{"compound": "rhombohedral ZrHf3Se4H8", "space_group": "R3m, No. 160", "method": "HSE06 hybrid DFT", "energy of mixing from HfSeH2 and ZrSeH2 in the R3m structure [meV/atom]": -0.426}
{"compound": "HfZr3Se4H8", "space_group": "R3m", "method": "r2SCAN0", "remark": "doubtful: it includes the strain energy of another functional's geometry", "energy of mixing from HfSeH2 and ZrSeH2 in the R3m structure [meV/atom]": -0.353}